First-principles data

YHOSe (010) surface (space group P2_1/m, no. 11), 17.8 Å film by GGA-PBEsol → surface formation energy 0.71 J/m^2
GdFe2B2 (space group I4/mmm), (100) surface, 7.2 Å film by HSE (remark: doubtful: it includes the strain energy of another functional's geometry) → surface formation energy 1.67 J/m^2